compound & symmetry & system & theory & average nearest-neighbor outward relaxation at the defect site [Å] & displacement d$_{max}$ of the most displaced host atom [Å] \\
\hline
Nb$_{2}$Pd$_{9}$Sb & P4/mmm & neutral Nb vacancy, 24-atom cell & r2SCAN meta-GGA & -0.005 & 0.328 \\
ordered W$_{0.5}$Mo$_{0.5}$S$_{0.5}$Se$_{1.5}$ & P2$_{1}$/m & neutral S-on-W antisite, 24-atom cell & r²SCAN+D3(BJ) & 0.173 & 0.590 \\
Ag$_{2}$Al & P$\bar{6}$2m & neutral Al-on-Ag antisite (12-fold site), 27-atom cell & r2SCAN meta-GGA & -0.009 & 0.059 \\
CsPS$_{3}$ & Immm & neutral S vacancy (4-fold site), 40-atom cell & r2SCAN meta-GGA & -0.044 & 0.601 \\